First-principles data

At the DFT (LDA) level, rutile TiO$_{2}$ in P4$_{2}$/mnm (under +2.25% shear between [100] and [001]) shows a computed min. direct gap of 1.768 eV. As measured, unstrained TiO2 (rutile, P42/mnm) has a smallest direct gap of 3.2 eV.